{"compound": "La₄SiGeBr₄", "space_group": "P2/m, no. 10", "method": "rev-vdW-DF2", "ΔH_f [eV/atom]": -1.64}
{"compound": "MnCoNi₂", "space_group": "I4/mmm, no. 139", "system": "(100) surface plane, film 5.2 angstroms in thickness", "method": "N12", "magnetization M [Bohr magnetons per atom]": 1.52}
{"compound": "ScIrSn", "space_group": "P6̄2m, no. 189", "system": "(101̄0) surface plane, film 19.5 angstroms in thickness", "method": "BEEF-vdW", "DOS within ~0.2 eV of E_F [states/eV per atom]": 0.588}
{"compound": "Cs₃KAu₂P₂", "space_group": "Pm, no. 6", "system": "neutral vacant gold site, 32-atom host supercell", "method": "hybrid DFT (HSE06)", "calculated largest E_g near the Fermi energy [eV]": 0.959, "calculated energy gap between occupied and unoccupied states [eV]": 0.151, "total magnetization of the cell [μB]": 1, "maximum local spin moment [μB]": 0.354}
{"compound": "TiRu₂Si", "space_group": "Fm3̄m, no. 225", "system": "(110) surface plane, film 10.5 angstroms in thickness", "method": "DFT-PBEsol", "vacuum work function [eV]": 4.44}
{"compound": "rhombohedral BiFeO₃", "system": "potassium atom occupying a bismuth lattice site, substituted fraction x = 1/8", "method": "DD-r2SCANH", "calculated largest E_g near the Fermi energy [eV]": 1.296, "calculated energy gap between occupied and unoccupied states [eV]": 1.296, "total magnetization of the cell [μB]": 2, "maximum local spin moment [μB]": 4.051}
{"compound": "Ta₄W₃Ir", "space_group": "Pmmm, no. 47", "system": "hafnium atom occupying a tantalum lattice site (next to 8 W), 12.5% Hf doping", "method": "TPSS", "DOS within ~0.4 eV of E_F [states/eV per atom]": 0.559}
{"compound": "Sr₃InRhO₆", "space_group": "R3̄c, no. 167", "system": "tin atom occupying a rhodium lattice site, substituted fraction x = 1/4", "method": "hybrid DFT (HSE06)", "remark": "doubtful: it includes the strain energy of another functional's geometry", "substitution energy [eV]": 1.03}
{"compound": "SnWMoS6", "system": "sheet", "method": "hybrid DFT (HSE06)", "valence band maximum below the vacuum level [eV]": 6.25}
{"compound": "Ti₃TaW₄", "space_group": "Cmm2, no. 35", "method": "MACE-MPA-0 (machine-learned potential)", "incompressibility [GPa]": 187}
{"compound": "Zn₈S₃Se₂Te₃", "space_group": "Pm, no. 6", "system": "neutral vacant tellurium site (site 2 of 3), 32-atom host supercell", "method": "DFT (r2SCAN)", "calculated largest E_g near the Fermi energy [eV]": 1.302, "calculated energy gap between occupied and unoccupied states [eV]": 1.302}
{"compound": "Mn₃Co₈Si₅", "space_group": "Pm3̄m, no. 221", "system": "nickel atom occupying a manganese lattice site, substituted fraction x = 1/6", "method": "DFT (r2SCAN)", "DOS within ~0.4 eV of E_F [states/eV per atom]": 0.237, "total magnetization of the cell [μB]": 33, "maximum local spin moment [μB]": 3.324}
{"compound": "MoVS₃Se", "space_group": "P3m1, no. 156", "system": "neutral vacant molybdenum site (next to 6 S), vs. pure elements, 36 atoms/cell", "method": "r2SCAN+D3(BJ)", "E_form [eV]": 6.52}
{"compound": "La3Al4Si6", "space_group": "P-3m1", "system": "neutral La vacancy (12-fold site), 52-atom cell", "method": "rev-vdW-DF2", "DOS within ~0.4 eV of E_F [states/eV per atom]": 0.306}
{"compound": "Ru₃GeSi₂", "space_group": "P4/mmm, no. 123", "method": "DFT (r2SCAN)", "lattice parameter a [angstrom]": 2.945, "cell length c [angstrom]": 8.870, "density [g/cm^3]": 9.325, "average nearest-neighbor distance ⟨d_NN⟩ [angstrom]": 2.541, "closest atom–atom distance [angstrom]": 2.528}
{"compound": "Sc₃Bi₂Se", "space_group": "C2/m, no. 12", "system": "neutral vacant bismuth site (site 2 of 3), 36-atom host supercell", "method": "HISS", "DOS within ~0.4 eV of E_F [states/eV per atom]": 0.360}
{"compound": "fluorite-type PtSn₂", "system": "rhenium atom occupying a tin lattice site, substituted fraction x = 1/16", "method": "DFT-PBEsol", "remark": "doubtful", "substitution energy [eV]": 3.07}
{"compound": "Rh₃Ga₂Al₂", "space_group": "R3̄m, no. 166", "system": "(0001) surface plane, film 6.7 angstroms in thickness", "method": "DFT-PBEsol", "vacuum work function [eV]": 4.59}
{"compound": "Ga₃Al₂P₂As₃", "space_group": "Cm, no. 8", "system": "lead atom occupying an aluminum lattice site (site 2 of 2), substituted fraction x = 1/6", "method": "PBEsol+D3", "remark": "doubtful: it includes the strain energy of another functional's geometry", "substitution energy [eV]": 2.16}
{"compound": "BeCd₂HgTe₄", "space_group": "I4̄2m, no. 121", "method": "DFT (r2SCAN)", "V/N [Å³ per atom]": 31.6}
{"compound": "SnSi", "space_group": "P21", "method": "DFT-PBEsol", "calculated energy gap [eV]": 0.19}
{"compound": "CsB₃H₈", "space_group": "Cmcm, no. 63", "system": "neutral native hydrogen interstitial, 72-atom host supercell", "method": "DD-RSH-CAM", "remark": "doubtful", "calculated largest E_g near the Fermi energy [eV]": 3.820}
{"compound": "Sc2SbSe", "space_group": "Pmmn", "system": "(001) surface, 6.9 Å film", "method": "DFT (LDA)", "calculated energy gap [eV]": 0.00}
{"compound": "Co₂GaGe₂", "space_group": "P3̄m1, no. 164", "system": "(0001) surface plane, film 18.9 angstroms in thickness", "method": "DFT-PBEsol", "surface energy σ [J/m^2]": 1.27}